First-principles data

## N₃YZn₃ (P6₃/mmc, #194), As on the N site (As_N) (6-fold site), 1/18 substitution
HSE06 results
calculated largest spacing between adjacent energy levels near the Fermi level: 1.620 eV
calculated occupied-unoccupied gap: 1.620 eV